crystal; space group; lab value; functional; result
orthorhombic Na3NbO4; Pmn21, no. 31; Na3NbO4 (monoclinic, C2/m): density 3.84 g/cm³; r²SCAN; "density 2.99 g/cm³; energy above competing phases 45 meV/atom; cohesive energy 5.02 eV/atom"
cubic Li3NbS4; I-43m, no. 217; Li3NbS4 (rock salt): density 2.92 g/cm³ (powder, mechanochemically prepared, may contain amorphous phase, gas pycnometry); GGA-PBE; "density 2.58 g/cm³; energy above competing phases 137 meV/atom; cohesive energy 4.06 eV/atom"
tetragonal Al2Fe2Si; I4/mmm, no. 139; -; GGA-PBEsol; "density 5.59 g/cm³; states at Fermi level 0.22 per eV per atom"
rhombohedral GeSnTe2; R3m, no. 160; -; rev-vdW-DF2; "density 6.18 g/cm³; energy above competing phases 11 meV/atom"
Mn3(CO3)F5; P-62m; -; r²SCAN+U; "density 3.86 g/cm³; energy above competing phases 182 meV/atom; states at Fermi level 0.11 per eV per atom"
cubic BrIrSe; F-43m, no. 216; -; r²SCAN+D4; "density 7.98 g/cm³; energy above competing phases 49 meV/atom"
monoclinic AgB2O6Sr2; C2/m, no. 12; -; r²SCAN; "density 4.80 g/cm³; energy above competing phases 13 meV/atom; cohesive energy 5.76 eV/atom"
SrTa2O6; P-31m; -; GGA-PBE; "density 6.80 g/cm³; energy above competing phases 13 meV/atom; cohesive energy 7.08 eV/atom"
orthorhombic F2O5Si3; Ama2, no. 40; -; r²SCAN; "density 1.46 g/cm³; cohesive energy 6.09 eV/atom"
Nb6Si2B; P-62m; -; r²SCAN; "density 7.39 g/cm³; energy above competing phases 125 meV/atom; cohesive energy 6.54 eV/atom; states at Fermi level 0.94 per eV per atom"
CsPO3; P21; -; r²SCAN; "density 3.54 g/cm³; energy above competing phases 18 meV/atom; cohesive energy 4.95 eV/atom"
GdAg2Ge2; I4/mmm; -; r²SCAN; "density 8.69 g/cm³; energy above competing phases 10 meV/atom; cohesive energy 3.90 eV/atom; states at Fermi level 0.21 per eV per atom"
cubic Co5Cs7I21; F-43m, no. 216; -; r²SCAN+rVV10; "density 4.83 g/cm³; energy above competing phases 113 meV/atom; cohesive energy 2.64 eV/atom"
orthorhombic BiISe; Pnma, no. 62; density 7.16 g/cm³ (298 K, X-ray); r²SCAN+D3; "density 6.91 g/cm³; energy above competing phases -15 meV/atom"
Ce2SbN2; I4/mmm; -; GGA-PBE; "density 6.73 g/cm³; energy above competing phases -119 meV/atom; cohesive energy 5.70 eV/atom; states at Fermi level 0.24 per eV per atom"
tetragonal F8Na3U; I4/mmm, no. 139; -; r²SCAN+U; "density 4.83 g/cm³; energy above competing phases -31 meV/atom"
tetragonal FeLaMnSi2; I-4m2, no. 119; -; r²SCAN; "density 5.80 g/cm³; cohesive energy 4.77 eV/atom; states at Fermi level 0.47 per eV per atom"
triclinic NNbS4; P-1, no. 2; -; r²SCAN+rVV10; "density 2.90 g/cm³; cohesive energy 4.59 eV/atom"
trigonal Cl4O3SSe; P-3, no. 147; -; r²SCAN; "density 2.33 g/cm³; energy above competing phases 39 meV/atom; cohesive energy 2.84 eV/atom"
hexagonal Rh3Sc2Sn3; P63/mcm, no. 193; -; r²SCAN; "density 8.22 g/cm³; energy above competing phases 161 meV/atom; cohesive energy 4.95 eV/atom; states at Fermi level 0.55 per eV per atom"
rhombohedral Ca2Mo3O8; R3m, no. 160; -; r²SCAN; "density 5.12 g/cm³; energy above competing phases 5 meV/atom; cohesive energy 5.91 eV/atom"
RbAgTiF7; P21; -; r²SCAN+U; "density 3.97 g/cm³; energy above competing phases 25 meV/atom"
Y2MnCo3; P63/mmc; -; r²SCAN; "density 6.90 g/cm³; cohesive energy 4.35 eV/atom; states at Fermi level 0.71 per eV per atom"
cubic Re3V; Pm-3n, no. 223; -; r²SCAN; "density 17.46 g/cm³; energy above competing phases 190 meV/atom; cohesive energy 6.85 eV/atom; states at Fermi level 0.99 per eV per atom"